When a (100)-oriented LaIrAl3 surface (I4mm, tetragonal) (8.6 Å film) is calculated with vdW-DF-C09 (remark: doubtful: it includes the strain energy of another functional's geometry), the surface energy is 1.65 J/m².